First-principles data

## reactant complex of the gas-phase ligand exchange Ti(N(CH3)2)4 + SiH2Cl2 → TiH(N(CH3)2)3 + SiHCl2N(CH3)2, multiplicity = 1
ωB97M-V//ωB97X-D3(BJ) results
remark: not checked against measurements
ΔH_298 with respect to the isolated reactants: -64.1 kJ/mol

## prereaction complex for gas-phase formation of Rh(OH)<sub>3</sub> and HCl from Rh(OH)<sub>2</sub>Cl and H<sub>2</sub>O by protonolysis, multiplicity = 1
PW6B95-D3(BJ)//ωB97X-D3(BJ) results
remark: not checked against measurements
ΔH_298 with respect to the isolated reactants: -63.9 kJ/mol

## an intermediate of the gas-phase reaction RuCp2 + Si(OCH3)(OSiH3)3 → Ru(CH3O)Cp + Si(OSiH3)3(cyclo[CHCHCHCHCH]), singlet, with both the old and the new bonds; second reactant: a molecular model of a methoxy group; surface modeled: silica
r2SCAN-D4//ωB97X-D3(BJ) results
remark: not checked against measurements
ΔH_298 with respect to the isolated reactants: 193.5 kJ/mol

## product complex of the gas-phase protolysis NbCp(CO)4 + HCOOH → Nb(HCOO)(CO)4 + CpH, multiplicity = 1
PBE0-D3(BJ)//ωB97X-D3(BJ) results
remark: not checked against measurements
ΔH_298 with respect to the isolated reactants: 100.0 kJ/mol

## prereaction complex for gas-phase formation of Sn(NH<sub>2</sub>)<sub>2</sub>Cl<sub>2</sub> and HCl from Sn(NH<sub>2</sub>)Cl<sub>3</sub> and NH<sub>3</sub> by protonolysis, multiplicity = 1
PBE0-D3(BJ)//ωB97X-D3(BJ) results
remark: not checked against measurements
ΔH_298 with respect to the isolated reactants: -56.8 kJ/mol

## reactant complex (RC) for the insertion reaction SnCl<sub>2</sub> + SiCl<sub>2</sub> → Sn(SiCl<sub>3</sub>)Cl in the gas phase, multiplicity = 1
ωB97M-V//ωB97X-D3(BJ) results
remark: not checked against measurements
ΔH_298 with respect to the isolated reactants: -70.5 kJ/mol

## product complex of the gas-phase abstraction Co(tmeda)Cl2 + OH → Co(CH3N(CH3)CH2CHN(CH3)CH3)Cl2 + H2O, triplet; tmeda: tetramethylethylenediamine
r2SCAN-D4//ωB97X-D3(BJ) results
remark: not checked against measurements; spin-contaminated
ΔH_298 with respect to the isolated reactants: -175.2 kJ/mol

## the reactant complex of the gas-phase ligand exchange In(C2H5)2(CH3) + Zn(C2H5)2 → In(C2H5)3 + Zn(C2H5)(CH3), singlet
PBE0-D3(BJ)//ωB97X-D3(BJ) results
remark: not checked against measurements
ΔH_298 with respect to the isolated reactants: -28.5 kJ/mol

## the reactant complex of the gas-phase ligand exchange HfH3(CH3O) + AlH3 → HfH4 + AlH2(CH3O), singlet
PBE0-D3(BJ)//ωB97X-D3(BJ) results
remark: not checked against measurements
ΔH_298 with respect to the isolated reactants: -174.9 kJ/mol

## reactant complex of the gas-phase protolysis Co(tmeda)Cl2 + CH3CH(CH3)OH → Co(CH3CH(CH3)O)(tmeda)Cl + HCl, quartet; tmeda: tetramethylethylenediamine
PBE0-D3(BJ)//ωB97X-D3(BJ) results
remark: not checked against measurements
ΔH_298 with respect to the isolated reactants: -47.0 kJ/mol

## the product complex of the gas-phase protolysis Nb((CH3)3CN)(N(CH3)2)3 + (CH3)2NNH2 → Nb(CH3N(CH3)NH)((CH3)3CN)(N(CH3)2)2 + HN(CH3)2, singlet
PBE0-D3(BJ)//ωB97X-D3(BJ) results
remark: not checked against measurements
ΔH_298 with respect to the isolated reactants: -58.6 kJ/mol

## prereaction complex for gas-phase formation of Sc(CH<sub>3</sub>O)<sub>2</sub>Br and HBr from Sc(CH<sub>3</sub>O)Br<sub>2</sub> and CH<sub>3</sub>OH by protonolysis, multiplicity = 1
ωB97M-V//ωB97X-D3(BJ) results
remark: not checked against measurements
ΔH_298 with respect to the isolated reactants: -125.1 kJ/mol

## reactant complex of the gas-phase abstraction Ru(Me-amd)2(CO)2 + CH3 → Ru(CH3NC(CH3)NCH2)(Me-amd)(CO)2 + CH4, doublet; Me-amd: N,N'-dimethylacetamidinate
PW6B95-D3(BJ)//ωB97X-D3(BJ) results
remark: not checked against measurements
ΔH_298 with respect to the isolated reactants: -5.2 kJ/mol

## reactant complex of the gas-phase abstraction Si(CH3)3(N(CH3)2) + Br → Si(CH3)3(N(CH2)(CH3)) + HBr, total electron spin 1/2
PW6B95-D3(BJ)//ωB97X-D3(BJ) results
remark: not checked against measurements
ΔH_298 with respect to the isolated reactants: -75.1 kJ/mol

## product complex in the Ta(CH<sub>2</sub>)(CH<sub>3</sub>)<sub>2</sub>Cl<sub>2</sub> + NH<sub>3</sub> abstraction channel of the gas-phase Ta(CH<sub>3</sub>)<sub>3</sub>Cl<sub>2</sub> + NH<sub>2</sub> reaction, total electron spin 1/2
PBE0-D3(BJ)//ωB97X-D3(BJ) results
remark: not checked against measurements
ΔH_298 with respect to the isolated reactants: -82.1 kJ/mol

## encounter complex in the gas-phase protolytic reaction of W(OH)Cl₅ with H₂O yielding W(OH)₂Cl₄ and HCl, spin singlet
PW6B95-D3(BJ)//ωB97X-D3(BJ) results
remark: not checked against measurements
ΔH_298 with respect to the isolated reactants: -48.5 kJ/mol